First-principles data

crystal	space group	functional	result
Sn2NiSr2	C2/m	r²SCAN	Vzz at the Ni nucleus 1.01 ×10²¹ V/m²; Ni quadrupolar asymmetry parameter ηQ 0.34; magnitude of the Ni quadrupole coupling constant 3.96 MHz; highest pure quadrupole resonance frequency of nickel 2.02 MHz
TlMnVCl6	C2	r2SCAN+U+rVV10	Vzz at the V nucleus 6.69 ×10²¹ V/m²; V quadrupolar asymmetry parameter ηQ 0.76; magnitude of the V quadrupole coupling constant 8.41 MHz; highest pure quadrupole resonance frequency of vanadium 1.69 MHz
Nb2Hf4C3S3	C2/c	r²SCAN	Vzz at the Nb nucleus 2.82 ×10²¹ V/m²; Nb quadrupolar asymmetry parameter ηQ 0.24; magnitude of the Nb quadrupole coupling constant 21.8 MHz; highest pure quadrupole resonance frequency of niobium 3.62 MHz
K3IO5	P4/nmm	r²SCAN	Vzz at the I nucleus 0.97 ×10²¹ V/m²; I quadrupolar asymmetry parameter ηQ 0.00; magnitude of the I quadrupole coupling constant 16.1 MHz; highest pure quadrupole resonance frequency of iodine 4.84 MHz
Co16Hf6Ge7	Fm-3m	r²SCAN	Vzz at the Hf nucleus 7.17 ×10²¹ V/m²; Hf quadrupolar asymmetry parameter ηQ 0.00; magnitude of the Hf quadrupole coupling constant 584 MHz; highest pure quadrupole resonance frequency of hafnium 125 MHz
La2Pd3Si5	Ibam	r²SCAN	Vzz at the La nucleus -3.76 ×10²¹ V/m²; La quadrupolar asymmetry parameter ηQ 0.75; magnitude of the La quadrupole coupling constant 18.7 MHz; highest pure quadrupole resonance frequency of lanthanum 3.77 MHz
ordered La2AgGa0.5Al0.5	R-3m	r²SCAN	Vzz at the Al nucleus -0.13 ×10²¹ V/m²; Al quadrupolar asymmetry parameter ηQ 0.00; magnitude of the Al quadrupole coupling constant 0.464 MHz; highest pure quadrupole resonance frequency of aluminum 0.139 MHz
ordered SnSb0.5As0.5	R3m	r2SCAN+rVV10	Vzz at the Sb nucleus -1.29 ×10²¹ V/m²; Sb quadrupolar asymmetry parameter ηQ 0.00; magnitude of the Sb quadrupole coupling constant 16.9 MHz; highest pure quadrupole resonance frequency of antimony 5.07 MHz; Vzz at the As nucleus 1.69 ×10²¹ V/m²; As quadrupolar asymmetry parameter ηQ 0.00